First-principles data

r2SCAN predicts that a thin (110)-oriented layer of AlPdZr<sub>2</sub> (about 11 Å thick, with In for the outermost Al) has a calculated band gap of 0.00 eV. r2SCAN gives the (10-10) surface of AlZn<sub>3</sub>Y<sub>4</sub> (R-3m) (7.2 Å film) a near-Fermi-level density of states (DOS, window half-width ≈ 0.2 eV) of 0.943 states/eV per atom. HSE03 gives the (001) surface of SnPd<sub>6</sub>Mg<sub>5</sub> (P2/m) (13.2 Å film) a work function Φ of 4.11 eV. r2SCAN gives SnSrO<sub>3</sub> (Imma) a lattice parameter a of 5.727 Å, a b-axis lattice constant of 8.064 Å and a unit-cell parameter c of 5.774 Å. LDA predicts that the (11-20) surface of Cd<sub>2</sub>NaCsSb<sub>2</sub> (P-3m1) (12.1 Å film) (remark: doubtful: it includes the strain energy of another functional's geometry) has a γ<sub>surf</sub> of 0.39 J m-2. LDA predicts that the (110) surface of TiMnRhCo (F-43m) (8.4 Å film) has a work function Φ of 4.80 eV. PBEsol predicts that Ag<sub>6</sub>SrAs<sub>2</sub> (P4/mmm) has a near-Fermi-level density of states (DOS, window half-width ≈ 0.4 eV) of 0.316 states/eV per atom. r2SCAN gives the (110) surface of Ni<sub>5</sub>Pt (P4/mmm) (5.5 Å film) an average nearest-neighbour interatomic distance of 2.413 Å, a slab thickness between the outermost nuclei of 3.865 Å and a closest atom–atom distance of 2.366 Å.